Computed values

[DFT-LDA] Cl₅HSi₂ (space group P2₁/c): effective mass of electrons = 2.34 m0